compound	symmetry	method	volume [Å³/atom]
monoclinic PbSnLi2Se3	Cm, No. 8	PET-OMAD-S (machine-learned potential)	24.2
trigonal ZnCsSbBr6	P312, No. 149	SCAN+rVV10	37.9